Compound & Space group & Functional & min(E$_{non}$-FM) − E$_{FM}$ [meV per magnetic atom] \\
\hline
TiVO4 & P2/c & r2SCAN+U & 2 \\